First-principles data

When Ag<sub>3</sub>Au<sub>2</sub> [Immm] is calculated with MS-B86bl (remark: doubtful: it includes the strain energy of another functional's geometry), the ΔH<sub>f</sub> is -0.06 eV/atom.

We ran r2SCAN+SOC on a neutral Al-on-Ti antisite defect (site 2 of 2) in ordered Ti<sub>2</sub>Ga<sub>0.5</sub>Al<sub>0.5</sub>N [P-6m2] (32-atom supercell) and found that its DOS near E<sub>F</sub> (about ±0.4 eV) is 0.404 states/eV per atom.